{"formula": "La₃InSe₆", "sg": "Cmc2₁", "xc": "r²SCAN+rVV10", "n-type DOS effective mass [m_0]": 2.0, "effective density of states for electrons at T = 300 K [cm⁻³]": 7.3e+19, "energy distance from the lowest conduction band to the next [eV]": 0.00, "hole mass [m_0]": 0.97, "valence-band density-of-states effective mass [m_0]": 2.1, "effective density of states at the valence band edge at 300 K [cm⁻³]": 7.4e+19}